Crystal	Symmetry	System	Theory	Remark	Result
Hf₃ZrC₂N₂	R3m	-	HSE06 hybrid DFT	-	calculated band gap 0.00 eV
MgPb₂S₃	P-3m1	-	HSE06 hybrid DFT	-	calculated widest gap near the Fermi level 0.941 eV; calculated gap between filled and empty levels 0.941 eV
gamma-Nb₄N₃	I4/mmm	Li_Nb center (5-fold site), 1 in 20	PET-OMAD-S (machine-learned potential)	-	substitution energy 0.04 eV
Mg₈PdAu₂	Immm	Zn_Mg center (next to 2 Au, 8 Mg and 2 Pd), 1 in 32	r2SCAN meta-GGA	-	substitution energy 0.13 eV
Ti₂V₃Si₄	P2₁/c	-	vdW-DF3-opt2	-	density of states within about 0.4 eV of the Fermi level 0.551 states/eV per atom
Pd₃As	P1	-	MS1	-	density of states within about 0.4 eV of the Fermi level 0.423 states/eV per atom
TiNbC	R3m	(11-20) slab, 7.7 Å film	AM05	-	work function 2.79 eV
TiMo₇	R-3m	neutral V_Ti center, 32-atom cell	r2SCAN+SOC	-	density of states within about 0.4 eV of the Fermi level 0.631 states/eV per atom
Sc₅In₂GaN₈	Cm	neutral V_N center (site 6 of 8), 32-atom cell, from the pure elements	DFT-LDA	doubtful: it includes the strain energy of another functional's geometry	formation energy 2.92 eV
IrRhPd	P-3m1	(10-10) slab, 9.4 Å film	r2SCAN meta-GGA	-	work function 5.07 eV
Zr₂VN₂	C2/m	(100) slab, 9.0 Å film	HSE06 hybrid DFT	doubtful: differences from other cells or methods may come from unequal k-meshes, smearings or other settings	largest spin moment on one atom 2.403 μB
Nb8Ni	I4/mmm	(110) surface, 13.5 Å film	r2SCAN+rVV10	-	work function 4.76 eV
La₂Cu₂O₅	Pbam	Ge_Cu center, 1 in 8	N12	-	density of states within about 0.4 eV of the Fermi level 0.194 states/eV per atom
Sn₄S₇Te	Pm	neutral S_Sn center (site 1 of 4), 24-atom cell, from the pure elements	optB86b-vdW	doubtful: it includes the strain energy of another functional's geometry	formation energy 2.36 eV
RuIn₃	-	(100) thin film, about 7 Å thick	BEEF-vdW	-	density of states within about 0.2 eV of the Fermi level 0.530 states/eV per atom
Pt₂Ni₃B₂	C2/m	-	OFR2	doubtful: it includes the strain energy of another functional's geometry	formation energy -0.25 eV per atom
Zr₃SiO₈	I-42m	neutral V_Zr center (4-fold site), 24-atom cell	OFR2	-	net spin moment of the cell 4 μB; largest spin moment on one atom 0.642 μB
Mg₂Cd₂S₃Te	R3m	(11-20) slab, 4.2 Å film	DFT (PBEsol)	-	electron affinity 3.55 eV
Si₄C₃Ge	Pmm2	-	r2SCAN+rVV10	-	density of states within about 0.4 eV of the Fermi level 0.095 states/eV per atom
Au₅Zn₂Al₂	C2/m	-	HSE06 hybrid DFT	-	density of states within about 0.2 eV of the Fermi level 0.216 states/eV per atom
TiTa₂Nb₂	C2/m	(110) slab, 4.3 Å film	mBEEF	-	work function 4.07 eV
NbVO5	P21/m	(010) surface, 7.4 Å film	r2SCAN+D3(BJ)	-	ionization energy 7.13 eV
HfNi3Ge2	P63/mmc	neutral Hf-on-Ni antisite (14-fold site), 36-atom cell, from the pure elements	r2SCAN+rVV10	-	formation energy 0.54 eV
CrF₅	Pbcm	substitutional vanadium on the Cr site, 1 in 4	MGGAC	-	net spin moment of the cell 2.989 μB; largest spin moment on one atom 1.023 μB
Cs₂MgZnTl₂F₈	Amm2	-	DFT-LDA	-	volume 16.2 Å³ per atom
LaAl₃O₆	C2/c	-	AM05	-	calculated widest gap near the Fermi level 4.129 eV; calculated gap between filled and empty levels 4.129 eV
BaLa₂SnO₆	P2₁/c	substitutional vanadium on the Sn site, 1 in 4	r2SCAN meta-GGA	-	net spin moment of the cell 1 μB; largest spin moment on one atom 0.852 μB
Cs₂NiBrCl₅	I4mm	I_Cl center (site 1 of 2), 5% I	EV93	doubtful	reflectance at 589 nm 6.834 %; refractive index at 589 nm 1.353
IrCo₂Ni	-	(11-20) thin film, about 8 Å thick	DFT (PBEsol)	-	lattice constant a 4.480 Å; lattice constant b 8.060 Å; mean distance to the nearest neighbour 2.404 Å; height between the outermost atoms 6.529 Å
Zr₅N₂	P-1	neutral V_N center, 28-atom cell, N-rich	DFT-LDA	doubtful: it includes the strain energy of another functional's geometry	formation energy 4.91 eV
Pb₄SnSSe₄	C2/m	-	MACE-MPA-0 (machine-learned potential)	-	lowest optical phonon at the zone centre (negative if imaginary) 32.23 cm⁻¹
MnPdO₄	C2/m	-	HSE06 hybrid DFT	not the ground state	calculated widest gap near the Fermi level 2.671 eV; calculated gap between filled and empty levels 2.671 eV; largest spin moment on one atom 2.838 μB